Compound	System	Functional	Remark	Vacuum-level shift on going from the negatively to the positively polarised face [eV]
substrate-free ZrO2 film with a thickness of 6 cation layers, cut parallel to the (001) plane of the polar Pca21 crystal	polar axis c, with 2 × (OH⁻ added on the positive face and H⁺ added on the negative face) per 27 Å² cell, faces named by its polarization as cut	PBEsol on r2SCAN+rVV10 geometries	not checked against measurements; the film left that phase as it relaxed, and what it became depends on the search; sensitive to the arrangement of H	0.00
substrate-free Hf0.5Zr0.5O2 film with a thickness of 8 cation layers, cut parallel to the (011) plane of the polar Pca21 crystal	c-axis polarization, alternating hafnium and zirconium planes, uptake of 2 OH⁻ per 37 Å² on the positive face and as many H⁺ on the negative face	HSE06 on r2SCAN+rVV10 geometries	not checked against measurements; sensitive to the arrangement of H	0.91